Calculated properties

## a-HfO2 (6.7 OH/nm²), trimethoxy(phenyl)silane adsorbed, 1.19 nm² of surface per supercell
r2SCAN+rVV10 results
remark: includes a surface proton's move; one patch of a glass that a learned potential made
shortest distance from the molecule's Si to the surface's O: 1.68 Å
shortest distance from the molecule's O to the surface's Hf: 2.15 Å
shortest distance from the molecule's O to the surface's H: 1.65 Å
largest relative Si–O bond length change (elongation) in the adsorbed molecule: 17 %
net Bader charge of the adsorbed molecule: 0.08 e

## methylated amorphous SiO2 (a model of SiOCH), with 2.8 Si-CH3 and 1.4 OH per nm², SiH3(NSi2H6) adsorbed, 1.45 nm² cell
r2SCAN+rVV10 results
remark: one patch of a glass that a learned potential made; the slab may have a lower form
shortest distance from the molecule's Si to the surface's O: 3.25 Å
net Bader charge of the adsorbed molecule: 0.02 e